DFT results

* the fourth transition state in the aqueous cleavage of the Si-O bond of SiF3-OSO2OH (a cluster model of SiO2 in sulfuric acid) by water (helped by H3PO4), 3 further explicit waters, etchant at 1 mol/L, associative path; at this point: Si-O breaks: ωB97M-V/SMD//B3LYP-D4 Si(central)–O(leaving) Wiberg index 0.05, q$_{IAO}$(central Si) 2.03 e, leaving O atom charge (IAO) -0.96 e
* gas-phase dissociative electron attachment e⁻ + WCpH2 → WH2 + Cp⁻: ωB97M-V//ωB97X-D3(BJ) (remark: not checked against measurements; a ground state's spin is unsure) thermochemical onset at 0 K 2.55 eV
* gas-phase reaction Si(NH2)(NMe2)3 → Si(NMe2)3 + NH2: CCSD(T)//PBE0-D3(BJ) (remark: not checked against measurements) bond dissociation enthalpy at 298 K 462.6 kJ mol⁻¹
* reaction AlCpCl* → Al(Cp)* + Cl* on Al/Ni-terminated NiAl(110): rev-vdW-DF2 length of the breaking Al-Cl bond in the transition state 2.98 Å, rigid-slab imaginary frequency at the first-order saddle point, given as a positive number 40 cm⁻¹, net charge on the adsorbate at the saddle point (Bader partitioning) 0.06 e, ZPE correction to the forward barrier 0.01 eV
* beta-silicon nitride, $\mathrm{P_{Si}}$, relaxed off-site P, interstitial–vacancy-like configuration, defect charge -1: PBEsol (remark: its small supercell probably lowers the symmetry) on-site spring constant k$_{min}$ of phosphorus in the most compliant direction 18.1 eV/Å², on-site force constant of P along the intermediate principal axis 21.5 eV/Å², on-site spring constant k$_{max}$ of phosphorus in the direction of greatest stiffness 29.8 eV/Å²
* p(2×1)-O/Mo(110) (0.5 ML, threefold hollow), surface Mo atom (bonded to 2 O and 10 Mo, and to C of the adsorbate; 1.1 Å below the adsorbate-free surface's top heavy atom) beside reacted AlMe2Cl (split into CH3AlCl (on Mo and O) and CH3 (on Mo)), adsorbed at a surface density of 0.89 × 10¹⁴ per cm²: PBEsol ΔSCF on r²SCAN+rVV10 geometries (remark: its lab check passed, but had no case like this; other products may be lower) binding energy E$_{b}$ of the molybdenum 3d5/2 level with respect to the Fermi energy after calibration to one experimental line 228.31 eV, E$_{B}$(Mo 3d5/2) − E$_{B}$(substrate Mo 3d5/2) 0.41 eV
* splitting of adsorbed MoOBr$_{3}$ into adsorbed MoOBr$_{2}$ and one bromine adatom on the silicon-terminated (10$\bar{1}$1) plane of hexagonal MoSi$_{2}$: RPBE//rev-vdW-DF2 (remark: this method puts whole depositions too far uphill; the surface itself rearranges) reaction energy with each species adsorbed separately -0.88 eV
* polar orthorhombic (Pca21) HfO2 with La on 6.25% of the cation sites and compensating vacancies on 1.56% of the O sites, (001) film at +3% biaxial strain, one quasi-random Hf30La2O63 cell: PBEsol (remark: not checked against measurements) direction-averaged clamped-strain static permittivity 28.7, through-thickness static dielectric constant at fixed strain 30.3, mean optical dielectric constant 5.06, ε$_{11}$^S (static, a = long axis) 22.4, ε$_{b}$ at fixed strain (static) 33.4, ε$_{33}$^S (static, polar axis c) 30.3
* amorphous Al2O3 with 7.2 OH per nm², reaction O-[C3H9Si]* + MoCl5 → O-MoCl4* + [C3H9Si]Cl at a full inhibitor layer of (dimethylamino)trimethylsilane (bound by SiMe3(NMe2) + H* → SiC3H9* + C2H7N; 2.7 per nm²), less one molecule per cell,, 1.11 nm² cell: r²SCAN+rVV10 (remark: not checked against measurements; one patch of a glass that a learned potential made; the slab has a lower form) transition-state energy relative to the separated reactants 0.18 eV, activation barrier from the adsorbed state 1.62 eV, ΔE$_{r}$ for forming the adsorbed products from the non-interacting reactants -1.76 eV, net reaction energy with reactants and products at infinite separation -1.30 eV
* amorphous oxide with a metal composition of In:Ga:Zn = 5:1:6, O atom (neighbours Ga at 1.87 Å (which has 4 O), Zn at 2.06 Å (4 O), In at 2.16 Å (6 O), In at 2.26 Å (5 O)), pristine structure from quench run 2: HSE06 ΔSCF on r²SCAN geometries (remark: not checked against measurements; a learned potential made the glass) O 1s core-level shift (CLS) from the mean O binding energy in the pristine film 0.03 eV
* MoO$_{2}$Cl$_{2}$/rutile SnO$_{2}$(110), hydroxylated (terminal OH: 4.7 nm⁻², bridging OH: 4.7 nm⁻²), non-dissociative adsorption, θ = 0.78 nm⁻²: r²SCAN+rVV10 (remark: not checked against measurements; depends on the slab's thickness) E$_{ads}$ (negative for stable adsorption) -1.00 eV
* gas-phase dissociative electron attachment e⁻ + CoCl2(NCMe) → CoCl(NCMe) + Cl⁻, NCMe: acetonitrile: r²SCAN-D4//ωB97X-D3(BJ) (remark: not checked against measurements) thermochemical onset at 0 K -0.14 eV
* clean C54-TiSi$_{2}$(001), full inhibitor layer of ethanol (bound by EtOH → C2H5O* + H*), supercell area 1.57 nm², surface density 5.1 molecules per nm²: r²SCAN+rVV10 (remark: the slab has a lower form) average oxygen–titanium distance for the bonds that attach the adsorbate to the surface 1.80 Å, mean q$_{B}$ of the largest adsorbed fragment of each molecule -0.55 e, Δμ$_{z}$ of the cell relative to the uninhibited surface, with z along the outward normal and positive meaning positive end outward 0.39 e Å
* 5-layer stack of WS2 in AbA BcB CbC BcB CaC stacking, stacking listed bottom to top, anions in uppercase: r²SCAN+rVV10 (remark: not checked against measurements) per-interface interlayer cohesive energy 22.52 meV/Å², electrostatic potential offset between vacuum plateaus (top minus bottom) -108.9 mV, P_2D (out of plane, positive upward) -0.964 pC/m
* cubic Laves phase Al$_{2}$Lu, r²SCAN geometry: LAK ρ₀ × λ, isotropic constant electron mean free path 14.0 ×10⁻¹⁶ Ω m²
* zinc-blende ZnTe, $\mathrm{C_{Zn}}$: r²SCAN+rVV10 (remark: the spin is unsure) number of unpaired electrons (q = +2) 0.0, number of unpaired electrons (q = +1) 1, number of unpaired electrons (q = 0) 0.0, number of unpaired electrons (q = -2) 2, number of unpaired electrons (q = -3) 1, local magnetic moment on the C atom in charge state +1, within its PAW sphere 0.14 μB